Computed values

| crystal | system | functional | remark | mean length of the stretching bonds [Å] |
|---|---|---|---|---|
| α-cristobalite SiO2(101) with 4.9 single silanols per nm² | band of the O-H stretch of hydrogen-bonded OH bonded to Si (the 3rd highest in wavenumber of 3 such; one mode per cell) at the reacting site after the step O-H* + Si(nPr)(OMe)3 → O-Si(OMe)3* + C3H8, 1.6 nm² cell | rev-vdW-DF2 | the product may have lower forms | 0.996 |